First-principles data

amorphous Ga-Zn oxide (Ga:Zn = 5:1), O atom (bonded to 2 Ga and 1 Zn at 1.84 to 2.07 Å), defect-free, quenched sample 7 by HSE06 on r²SCAN geometries (remark: such values missed their lab check; a learned potential made the glass) -> C_Q (e²qQ/h) of ¹⁷O -5.29 MHz
amorphous InGaO_x (In/Ga = 2/1), O atom (bonded to 4 In; 3.12 Å from the defect) at an O vacancy holding one H (charge +1; as H on metal; the missing O was bonded to 2 In and 1 Ga; nearest metals In at 1.9 Å, Ga at 2.0 Å, In at 2.5 Å, In at 3.4 Å and In at 3.4 Å) by LAK on r²SCAN geometries (remark: such values missed their lab check; a learned potential made the glass; the sign means little, as η is near 1) -> C_Q (e²qQ/h) of ¹⁷O -1.68 MHz